r²SCAN predicts that Hf4 Ni1 Rh1 in I422 has a mean Bader basin volume (Hf) of 17.7 Å³, a mean Bader basin volume (Ni) of 17.9 Å³ and a mean Bader basin volume (Rh) of 22.2 Å³.
r²SCAN predicts that Na2Cu2TiSe4 in C2/m has a mean Bader basin volume (Na) of 9.7 Å³, a mean Bader basin volume (Cu) of 13.2 Å³, a mean Bader basin volume (Ti) of 10.2 Å³ and a mean Bader basin volume (Se) of 30.9 Å³.
r²SCAN predicts that Ag2 Ba2 In1 in C2/m has a mean Bader basin volume (Ba) of 32.5 Å³, a mean Bader basin volume (Ag) of 34.4 Å³ and a mean Bader basin volume (In) of 31.6 Å³.
r²SCAN+rVV10 predicts that Ba1 Cd1 F1 Sb1 in P4/nmm has a mean Bader basin volume (Ba) of 25.8 Å³, a mean Bader basin volume (Cd) of 22.5 Å³, a mean Bader basin volume (Sb) of 38.7 Å³ and a mean Bader basin volume (F) of 15.0 Å³.
r²SCAN predicts that Cr1 F1 Se2 Si1 in P4/mmm has a mean Bader basin volume (Cr) of 15.8 Å³, a mean Bader basin volume (Si) of 8.1 Å³, a mean Bader basin volume (Se) of 26.2 Å³ and a mean Bader basin volume (F) of 11.5 Å³.
r²SCAN+rVV10 gives As3 Cl1 O6 Pb2 in Pnma a mean Bader basin volume (Pb) of 22.7 Å³, a mean Bader basin volume (As) of 17.1 Å³, a mean Bader basin volume (O) of 14.1 Å³ and a mean Bader basin volume (Cl) of 28.8 Å³.
r²SCAN gives Chevrel-phase CeMo6Se8 in R-3 a mean Bader basin volume (Ce) of 21.5 Å³, a mean Bader basin volume (Mo) of 14.2 Å³ and a mean Bader basin volume (Se) of 26.2 Å³.
r²SCAN gives In1 Ir1 Pt1 Zr1 in I4̄m2 a mean Bader basin volume (Zr) of 12.4 Å³, a mean Bader basin volume (Ir) of 21.2 Å³, a mean Bader basin volume (Pt) of 20.6 Å³ and a mean Bader basin volume (In) of 15.2 Å³.
r²SCAN predicts that Ba2PdCu3Sb4 in P-4m2 has a mean Bader basin volume (Ba) of 25.9 Å³, a mean Bader basin volume (Pd) of 21.8 Å³, a mean Bader basin volume (Cu) of 16.7 Å³ and a mean Bader basin volume (Sb) of 28.7 Å³.
r²SCAN predicts that Al1 Au6 Zn1 in P6̄m2 has a mean Bader basin volume (Au) of 19.0 Å³, a mean Bader basin volume (Zn) of 11.4 Å³ and a mean Bader basin volume (Al) of 7.9 Å³.
r²SCAN predicts that Pt5Cu2Ge in Pbam has a mean Bader basin volume (Pt) of 16.7 Å³, a mean Bader basin volume (Cu) of 10.0 Å³ and a mean Bader basin volume (Ge) of 10.9 Å³.
r²SCAN+rVV10 gives La1 Pa1 Rb2 S4 in P2/m a mean Bader basin volume (Rb) of 27.8 Å³, a mean Bader basin volume (La) of 21.8 Å³, a mean Bader basin volume (Pa) of 22.1 Å³ and a mean Bader basin volume (S) of 33.1 Å³.
r²SCAN+rVV10 predicts that RbGdCuSe3 in Cmcm has a mean Bader basin volume (Rb) of 27.4 Å³, a mean Bader basin volume (Gd) of 17.0 Å³, a mean Bader basin volume (Cu) of 14.4 Å³ and a mean Bader basin volume (Se) of 35.1 Å³.
r²SCAN predicts that Na1 O4 Sr1 V1 in P2₁/c has a mean Bader basin volume (Na) of 9.0 Å³, a mean Bader basin volume (Sr) of 16.3 Å³, a mean Bader basin volume (V) of 7.5 Å³ and a mean Bader basin volume (O) of 16.8 Å³.
r²SCAN+rVV10 gives C₁₆H₁₂BF₄FeNO₂ in P1̄ a mean Bader basin volume (F) of 16.2 Å³.
r²SCAN gives Sr2EuMoO6 in P21/c a mean Bader basin volume (Sr) of 16.7 Å³, a mean Bader basin volume (Eu) of 15.8 Å³, a mean Bader basin volume (Mo) of 8.8 Å³ and a mean Bader basin volume (O) of 14.3 Å³.